First-principles data

At the ωB97M-V/SMD//B3LYP-D4 with no outer waters level, [Y(H$_2$PO$_4$)(H$_2$O)$_7$]2+ (solvent: water) (square antiprismatic, singlet, ligand bound by 1 phosphoryl O, protonated at phosphoryl O ×2; ligand, in any protonation state: phosphate) shows an IAO net charge q(Y) of 1.47 e, a partial charge of the coordinated H$_2$PO$_4$ group in the intrinsic atomic orbital basis of -0.61 e, an average H2O ligand charge (IAO) of 0.16 e and an intrinsic atomic orbital (IAO) charge of the most positive hydrogen of 0.439 e.